Calculated properties

Within PBEsol ΔSCF on r2SCAN geometries, a nitrogen-on-boron antisite paired with boron-site beryllium in h-boron nitride in P6<sub>3</sub>/mmc (at the measured lattice, charge -1, atom: Be with 3 N at 1.54 to 1.56 Å, part of the defect) (remark: such values missed their lab check, which had only other elements) is found to have a Be 1s core-level binding energy shift relative to substitutional Be on the B site in charge state -1 of 0.22 eV.

Aluminum-site titanium paired with aluminum-site beryllium in w-aluminum nitride (charge 0, atom: Be with 4 N at 1.80 to 1.93 Å, part of the defect) was studied in r2SCAN ΔSCF (remark: such values missed their lab check, which had only other elements), where its Be 1s core-level binding energy shift relative to substitutional Be on the Al site in charge state -1 equals 0.68 eV.